Calculated properties

Experiment gives Pb3O4 (P42/mbc) a formation enthalpy of -172.4 kcal/mol (291 K). DFT (LDA) gives Pb₃O₄ (Pbam) (remark: doubtful: it includes the strain energy of another functional's geometry) a formation energy from the elements of -1.26 eV per atom.
TPSS gives Cs₄HfO₄ (C2/m) (remark: doubtful: it includes the strain energy of another functional's geometry) a formation energy from the elements of -1.67 eV per atom.
WC predicts that VGe₂ (I4/mmm) has a formation energy from the elements of -0.21 eV per atom.
DFT-PBE gives La₃Pd₂Ni₂Zn₄ (Immm) a formation energy from the elements of -0.52 eV per atom.